According to PET-MAD-S 1.6 (machine-learned potential), NbO [Pm-3m] (-0.5% uniaxial strain along [111]) has an E(ε) − E(0) of 0.192 meV per atom and a σ (uniaxial, tension positive) of -1.048 GPa.
According to PET-OMat-S (machine-learned potential), 4H-ZnS [P63mc] (-2.4% uniaxial strain along [11-20]) has an E(ε) − E(0) of 3.451 meV per atom and a σ (uniaxial, tension positive) of -2.299 GPa.
According to r2SCAN meta-GGA, Ge3Si7 [R3m] (+0.75% biaxial strain in the (0001) plane) has an E(ε) − E(0) of 1.576 meV per atom and an average in-plane stress (tensile positive) of 1.594 GPa.
According to DFT-LDA, PbSe2 [I4/mcm, no. 140] (+1.5% uniaxial strain along [100]) has an E(ε) − E(0) of 0.673 meV per atom and a σ (uniaxial, tension positive) of 0.579 GPa.
According to PET-MAD-S 1.6 (machine-learned potential), NiGe [P4/nmm, no. 129] (-4.5% biaxial strain in the (110) plane) has an E(ε) − E(0) of 63.04 meV per atom and an average in-plane stress (tensile positive) of -19.43 GPa.
At the r2SCAN meta-GGA level, ordered Mg0.5Zn0.5O [Cmmm, no. 65] (+1% biaxial strain in the (001) plane) shows an E(ε) − E(0) of 1.065 meV per atom and an average in-plane stress (tensile positive) of 1.477 GPa.
According to DFT (PBEsol), zinc-blende InSb (+1% biaxial strain in the (001) plane) has an E(ε) − E(0) of 1.122 meV per atom and an average in-plane stress (tensile positive) of 0.540 GPa.
At the GFN1-xTB (tight binding) level, h-BN [P63/mmc] (+1.2% biaxial strain in the (0001) plane) shows an E(ε) − E(0) of 8.632 meV per atom and an average in-plane stress (tensile positive) of 12.04 GPa.
At the DFT (PBEsol) level, Föppl-structure LiO (+1.6% biaxial strain in the (10-10) plane) shows an E(ε) − E(0) of 1.995 meV per atom and an average in-plane stress (tensile positive) of 2.576 GPa.
According to CHGNet 0.3.0 (machine-learned potential), wolframite-type ScNbO4 [P2/c, no. 13] (+2% biaxial strain in the (001) plane) has an E(ε) − E(0) of 5.894 meV per atom and an average in-plane stress (tensile positive) of 3.741 GPa.
According to DFT (PBEsol), chalcopyrite AgAlS2 (-1.2% biaxial strain in the (001) plane) has an E(ε) − E(0) of 1.298 meV per atom and an average in-plane stress (tensile positive) of -0.822 GPa.
At the r2SCAN meta-GGA level, CsAg2RhF6 [R-3] (+0.8% uniaxial strain along [11-20]) shows an E(ε) − E(0) of 0.099 meV per atom and a σ (uniaxial, tension positive) of 0.227 GPa.
At the DFT (PBEsol) level, tetragonal SrC2 [I4/mmm] (-0.5% biaxial strain in the (100) plane) shows an E(ε) − E(0) of 0.454 meV per atom and an average in-plane stress (tensile positive) of -0.737 GPa.
At the PET-OMat-S (machine-learned potential) level, BaCa2SeO6 [R-3, no. 148] (+1% biaxial strain in the (0001) plane) shows an E(ε) − E(0) of 2.011 meV per atom and an average in-plane stress (tensile positive) of 2.085 GPa.
At the DFT (PBEsol) level, MgZn4Se2Te3 [I-4m2] (-2.4% uniaxial strain along [001]) shows an E(ε) − E(0) of 1.800 meV per atom and a σ (uniaxial, tension positive) of -0.867 GPa.
At the MACE-MPA-0 (machine-learned potential) level, HfNbCr4 [F-43m] (+1.5% biaxial strain in the (110) plane) shows an E(ε) − E(0) of 6.128 meV per atom and an average in-plane stress (tensile positive) of 4.471 GPa.
According to DFT (PBEsol), CsNO3 [Pmmn] (+1% biaxial strain in the (100) plane) has an E(ε) − E(0) of 0.488 meV per atom and an average in-plane stress (tensile positive) of 0.436 GPa.
According to DFT (PBEsol), ordered AlP0.8As0.2 [I-4m2, no. 119] (-3.6% uniaxial strain along [100]) has an E(ε) − E(0) of 10.80 meV per atom and a σ (uniaxial, tension positive) of -4.613 GPa.
According to DFT-LDA, CsRb2NbSe3Te [Cm] (+3% uniaxial strain along [010]) has an E(ε) − E(0) of 1.582 meV per atom and a σ (uniaxial, tension positive) of 0.454 GPa.
At the CHGNet 0.3.0 (machine-learned potential) level, V2MoO8 [Cmm2, no. 35] (+1% biaxial strain in the (001) plane) shows an E(ε) − E(0) of 2.384 meV per atom and an average in-plane stress (tensile positive) of 2.774 GPa.
According to DFT-LDA, zinc-blende CdSe [F-43m] (-2% biaxial strain in the (110) plane) has an E(ε) − E(0) of 5.559 meV per atom and an average in-plane stress (tensile positive) of -1.603 GPa.
At the r2SCAN meta-GGA level, K2HfTeO6 [Fm-3m, no. 225] (+1.2% uniaxial strain along [001]) shows an E(ε) − E(0) of 2.018 meV per atom and a σ (uniaxial, tension positive) of 4.115 GPa.
According to PET-OMat-S (machine-learned potential), FeNi4 [Immm] (+3% biaxial strain in the (100) plane, other dimensions held) has an E(ε) − E(0) of 26.00 meV per atom and an average in-plane stress (tensile positive) of 11.74 GPa.
According to r2SCAN meta-GGA, Li2O [P42/mnm, no. 136] (-3.6% biaxial strain in the (110) plane, other dimensions held) has an E(ε) − E(0) of 17.76 meV per atom and an average in-plane stress (tensile positive) of -9.225 GPa.